Compound; Case; Functional; Result
isolated neutral Ne–Na atom pair; lowest state found, a positive value means Na is the positive end of the dipole; scalar-relativistic r2SCAN; "dipole moment at a separation of 2.4 Å -1.43 D; dipole moment at a separation of 2.6 Å -1.19 D; dipole moment at a separation of 2.8 Å -0.94 D"
isolated neutral Pd–Pt atom pair; lowest state found, a positive value means Pt is the positive end of the dipole; scalar-relativistic r2SCAN; "dipole moment at a separation of 0.9 Å 0.89 D; dipole moment at a separation of 1 Å 1.37 D; dipole moment at a separation of 1.1 Å 1.84 D; dipole moment at a separation of 1.2 Å 0.52 D; dipole moment at a separation of 1.3 Å -0.05 D; dipole moment at a separation of 1.4 Å 0.24 D"
gaseous RhCl(PF3)2; -; ωB97X-D3(BJ); μ 2.99 D
gaseous CuCl; -; PBE0-D3(BJ); "molecular dipole moment 4.89 D; E_HOMO -7.52 eV; calculated ΔE_HOMO-LUMO 4.52 eV; zero-point energy (ZPE) 2.5 kJ mol⁻¹; S°(298 K) 237 J/(mol K)"
isolated neutral Rh–Xe atom pair; lowest state found, a positive value means Xe is the positive end of the dipole; scalar-relativistic r2SCAN; "dipole moment at a separation of 1.4 Å -0.77 D; dipole moment at a separation of 1.5 Å -0.90 D; dipole moment at a separation of 1.6 Å -0.88 D; dipole moment at a separation of 1.8 Å -1.43 D; dipole moment at a separation of 2 Å -0.95 D; dipole moment at a separation of 2.2 Å -0.45 D"
gaseous InCl3(AsH3); name: (arsine)trichloroindium; ωB97M-V without VV10//ωB97X-D3(BJ); dipole moment μ 5.70 D
isolated neutral Br–Ba atom pair; lowest state found, a positive value means Ba is the positive end of the dipole; scalar-relativistic r2SCAN; "dipole moment at a separation of 2.2 Å 2.33 D; dipole moment at a separation of 2.4 Å 3.10 D"
isolated neutral He–Au atom pair; lowest state found, a positive value means Au is the positive end of the dipole; scalar-relativistic r2SCAN; "dipole moment at a separation of 1.4 Å -2.02 D; dipole moment at a separation of 1.5 Å -1.90 D; dipole moment at a separation of 1.6 Å -1.76 D; dipole moment at a separation of 1.8 Å -1.43 D; dipole moment at a separation of 2 Å -1.09 D; dipole moment at a separation of 2.2 Å -0.78 D"